Calculated properties

* Y5Rh2Sn (Fmmm, #69), v_Y (q = 0) defect (site 2 of 3), cell size N_atoms = 32: DFT-PBEsol density of states N(E) averaged over approximately E_F ± 0.4 eV 0.901 states/eV per atom
* gamma′-Ni3Al (Pm-3m), Sb substituting for Al, 1 in 8: PBEsol+DMFT maximum dynamically screened moment of a d shell in the paramagnetic state 0.149 Bohr magnetons, max. instantaneous d moment 1.002 Bohr magnetons
* Ag2PdO2 (C2/m), (110) surface, 11.3 Å film: DFT-HSE06 E_surf 1.2 J/m^2
* IrRh4 (R-3m, #166), Co_Rh defect (next to 3 Ir and 9 Rh), 1/28 substitution: DFT-PBEsol density of states N(E) averaged over approximately E_F ± 0.4 eV 1.262 states/eV per atom, near-E_F spin polarization 0.58 %, total magnetization of the cell 1.675 Bohr magnetons, maximum local spin moment 1.460 Bohr magnetons
* ordered Cs0.5Rb1.5AgP0.5As0.5 (Pm, #6): Hartree-Fock calculated band gap E_g 6.7 eV
* HfTa5W6 (C2/m, #12), O_i (q = 0) defect, 24-atom host supercell, chemical potentials taken from the elemental phases: DFT-PBEsol formation energy -3.1 eV
* SnPtO4(110) surface (I41md, #109), 11.6-Å-thick slab: r2SCAN+rVV10 E_surf 2.0 J/m^2
* Ti6N2O(10-10) surface (P-31m, #162), 4.5-Å-thick slab: DFT-PBEsol work function 3.3 eV
* LaFAt2 (R3m), sheet, 1 layer: TM VBM depth below vacuum 5.8 eV
* CuAl7 (P4/mmm), Au substituting for Cu, 1 in 4: DFT-HSE06 (remark: doubtful: it includes the strain energy of another functional's geometry) ΔE_sub -0.3 eV
* D019 Ti3In (P63/mmc, #194), Co_Ti defect, 1/18 substitution: MACE-MPA-0 (machine-learned potential) ΔE_sub 0.4 eV
* CdNiF4 (Cmmm): PBEsol+U maximum local spin moment 1.865 Bohr magnetons
* Hf2TiC3 (P-3m1, #164), v_Hf (q = 0) defect (site 2 of 2), 48-atom host supercell, chemical potentials taken from the elemental phases: DFT-r2SCAN (remark: doubtful: the cell's symmetry or starting geometry may have kept it from a lower structure) formation energy 10.0 eV
* BiSb3Se2Te4 (Pm, #6): BLYP+D3 (remark: doubtful: it includes the strain energy of another functional's geometry) ΔH_mix relative to Sb2SeTe2 (R-3m) and Bi2SeTe2 (R-3m) 0.990 meV/atom
* GeS2 (P42/nmc, #137), Sn_S defect, 1/16 substitution: r2SCAN+D3(BJ) calculated maximum gap around the Fermi energy 0.728 eV, calculated E_gap (HOMO-LUMO) 0.728 eV [experiment: undoped GeS2 (amorphous): optical gap = 3.2 eV (298 K, approximate)]
* SnSi4C(100) surface (Imm2, #44), 5.4-Å-thick slab: DFT-PBEsol work function 4.9 eV
* CaGe2As2 (R-3m), sheet, 3 layers: r2SCAN+rVV10 average nearest-neighbor distance 2.660 angstrom, vertical height h between the lowest and highest atoms 23.02 angstrom, mean layer spacing 8.311 angstrom
* La2OSe2(110) surface (Cmc21, #36), 4.0-Å-thick slab: HISS calculated smallest direct gap 2.920 eV
* YbIr2 (Fd-3m, #227): DFT-PBEsol density of states N(E) averaged over approximately E_F ± 0.4 eV 0.873 states/eV per atom
* ScWCr4 (F-43m, #216), Sc_Cr (q = 0) defect, 24-atom host supercell, chemical potentials taken from the elemental phases: DFT-PBEsol (remark: doubtful) formation energy 1.7 eV
* Mg3Si2, (100) film, about 8 Å thick, with Zn for the outermost Mg: PBEsol+D3(BJ) calculated band gap E_g 0.0 eV
* rock-salt SnAs(110) surface, 16.2-Å-thick slab: PET-OMat-S (machine-learned potential) E_surf 0.4 J/m^2
* BaCeN2(11-20) surface (P63/mmc, #194), 5.5-Å-thick slab: MACE-MPA-0 (machine-learned potential) E_surf 0.7 J/m^2
* Ti2Zn5Sn (Pbam, #55), Ag_Zn defect (site 3 of 3), 1/20 substitution: DFT-HSE06 ΔE_sub 0.6 eV
* Ti4NbGe3(101) surface (I4/mcm, #140), 6.8-Å-thick slab: DFT-PBEsol density of states N(E) averaged over approximately E_F ± 0.2 eV 1.065 states/eV per atom
* Mo3SiGe5 (C2): DFT-HSE06 median optical excitation energy 2.814 eV
* Ba2MgAg3Zn4 (P-4m2), neutral Zn interstitial, 30-atom cell, from the pure elements: DFT-HSE06 (remark: doubtful: it includes the strain energy of another functional's geometry) formation energy 0.6 eV
* Cu2Al5 (R-3m, #166), v_Cu (q = 0) defect, Al-rich case, periodic cell with 49 atoms: DFT-PBEsol formation energy 0.7 eV
* MgScAu4Al2 (R-3m), neutral Mg vacancy, 32-atom cell, from the pure elements: DFT-HSE06 (remark: doubtful: it includes the strain energy of another functional's geometry) formation energy 1.1 eV
* MgYAlGe2(11-20) surface (P3m1, #156), 8.5-Å-thick slab: DFT-HSE06 VBM depth below vacuum 4.0 eV
* perovskite YScO3(001) surface, 8.1-Å-thick slab: HSE12 electron affinity χ 1.6 eV
* NbRu6Al5 (Immm), (001) surface, 19.1 Å film: r2SCAN+SOC work function 4.7 eV